Calculated properties

Within r²SCAN, NaLuCl4 (space group Pbcn) is found to have a total magnetic moment per atom of 0.0 μB per atom.
Within r²SCAN, pyrochlore gadolinium stannate (111) (remark: may be polar) is found to have a surface energy γ of 1.7 J/m2.
Within r²SCAN+rVV10, Mn7GeN2 (space group P4/mmm) is found to have a computed band gap E_g of 0.0 eV.
Within the study of doping limits (r²SCAN+rVV10, against HSE06's band edges), TlCuHfS3 (space group Cmcm) is found to have an upper limit of the Fermi level under n-type doping, measured down from the CBM of 0.37 eV and a lowest Fermi level attainable by p-type doping, referenced to the VBM of -0.36 eV.
SnGe4Te4Se (space group R3m) (start: r²SCAN) was studied in GW (G0W0 from r²SCAN), where its computed band gap E_g equals 0.9 eV.
Within r²SCAN, V2GeN (space group P63/mmc) is found to have a G of 84 GPa and a Young's modulus E of 215 GPa.
Ca24Co5GaO36 (space group P-3) was studied in r²SCAN+U, where its atomic volume equals 12 Å³ per atom.
Within r²SCAN, Pt4Ge (space group Cmmm) is found to have an atomic volume of 16 Å³ per atom.